DFT-r2SCAN predicts that Ca2Ni5Cu5 (Pmmm) has a modulus of elasticity in shear of 61.3 GPa, a tensile modulus of 158 GPa, a Poisson's ratio of 0.29, a density of 6.89 g/cm3, a B of 123 GPa and a universal anisotropy index (5G_V/G_R + K_V/K_R − 6) of 0.11.